Simulation summary

Formula	Case	Method	Result
first transition state for Si-N bond cleavage by HF with H3O⁺ in the SiCN cluster model Si(NH2)3-NHCH3 in water	3 further explicit waters, etchant at 1 mol/L, its parts already together, associative path; at this point: Si-O forms	ωB97M-V/SMD//B3LYP-D4	WBI(Si–N_leaving) 0.58; IAO partial charge of the central Si 1.77 e; net atomic charge of the leaving N from IAO population analysis -0.65 e; WBI of the forming Si–O bond 0.10
seventh intermediate in the aqueous cleavage of the Si-N bond of Si(NH2)3-NHSi(OH)3 (a cluster model of silicon nitride) by HF with H3O⁺	3 further explicit waters, etchant at 1 mol/L, its parts already together, associative path; at this point: adduct	ωB97M-V/SMD//B3LYP-D4	WBI(Si–N_leaving) 0.44; IAO partial charge of the central Si 1.78 e; net atomic charge of the leaving N from IAO population analysis -0.95 e